Calculated properties

Formula	Symmetry	System	Method	Remark	Result	experiment
rhombohedral Ca-La-Ag-Al compound Ca2LaAg2Al7	R-3m	-	PET-OMAD-S (machine-learned potential)	-	shear modulus (Hill average) 34.86 GPa; Young's modulus (Hill average) 88.82 GPa; elastic constant C11 111.3 GPa; elastic constant C12 43.93 GPa; elastic constant C13 38.69 GPa; elastic constant C33 124.5 GPa	-
tetragonal V-Al compound V5Al4(110) surface	I4/mmm	18.4 Å film	PET-OMat-S (machine-learned potential)	-	surface energy 1.62 J/m2	-
Pt5S2Se3Te5	P3m1	neutral Te vacancy (site 1 of 5), 60-atom cell, from the pure elements	HSE06+D3(BJ)	doubtful: it includes the strain energy of another functional's geometry	defect formation energy 2.78 eV	-
ScRhAs	Pnma	(001) surface, 3.7 Å film	SG4	doubtful: it includes the strain energy of another functional's geometry	surface energy 1.73 J/m2	-
CsCu2Cl2I	P21/m	(100) surface, 21.2 Å film	DFT (r2SCAN)	-	surface energy 0.15 J/m2	-
orthorhombic Au-Al compound AuAl	Pnma	-	DFT (r2SCAN)	-	energy of formation -0.41 eV/atom	AuAl (phase not stated): formation enthalpy = -18.5 kcal/mol, or -0.401 eV/atom (298 K)
CaRu2GeAs	I4mm	(100) surface, 4.2 Å film	DFT-PBEsol	-	density of states within about 0.2 eV of the Fermi level 1.022 states/eV per atom	-
Ca-Au-Ga-Al compound CaAu2GaAl	-	(100) slab, about 8 Å thick	hybrid DFT (HSE06)	-	work function 3.93 eV	-
In4AlP4As	I-4m2	(100) surface, 4.1 Å film	optPBE-vdW	-	ionization energy 5.34 eV	-
cubic Zr4RuOs3Fe4Sn4	P-43m	-	hybrid DFT (HSE06)	-	energy of formation -0.19 eV/atom	-
nickel silicide (Ni5Si)	-	(010) slab, about 11 Å thick	DFT (r2SCAN)	doubtful	work function 4.39 eV	-
rhombohedral Ti2Cr2C3N	R-3m	neutral titanium on the chromium site, 32-atom cell	rev-vdW-DF2	-	density of states within about 0.4 eV of the Fermi level 0.508 states/eV per atom	-